At the r2SCAN level, Sn3Fe2CdCu6S12 in I-4, no. 82 shows a density of 4.61 g/cm³, an energy above competing phases of 24 meV/atom and a cohesive energy of 3.76 eV/atom. At the r2SCAN level, Mo3Y2Si4 in P2_1/c, no. 14 shows a density of 6.36 g/cm³, an energy above competing phases of 7 meV/atom, a cohesive energy of 5.55 eV/atom and a states at Fermi level of 0.32 per eV per atom. According to r2SCAN, Cu3AsSe2S2 in C2, no. 5 has a density of 5.14 g/cm³, an energy above competing phases of 24 meV/atom, a cohesive energy of 3.42 eV/atom and a states at Fermi level of 0.14 per eV per atom. At the r2SCAN level, Zr2Ni2P3 in C2/m shows a density of 6.19 g/cm³, an energy above competing phases of 30 meV/atom, a cohesive energy of 5.54 eV/atom and a states at Fermi level of 0.36 per eV per atom. At the r2SCAN level, Ag3P11 in Cm, no. 8 shows a density of 3.84 g/cm³, an energy above competing phases of -6 meV/atom and a cohesive energy of 3.33 eV/atom. Experimentally, it has a density of 3.88 g/cm³ (monoclinic, X-ray density, X-ray diffraction). According to r2SCAN, O3-NaScO2 in R-3m has a density of 3.56 g/cm³, an energy above competing phases of -195 meV/atom and a cohesive energy of 5.81 eV/atom. At the OFR2 level, Cu5Ni3 in Cmmm, no. 65 shows a density of 9.44 g/cm³ and a states at Fermi level of 0.64 per eV per atom. According to revTPSS, Zn2Cu5Ge in I4/mmm, no. 139 has a density of 8.90 g/cm³ and a states at Fermi level of 0.26 per eV per atom.